Calculated properties

DFT (PBEsol) run on EuMoO4Cl (P-1, no. 2) finished: computed gap of the bands other than 4f, in the Hubbard-I limit = 2.6 eV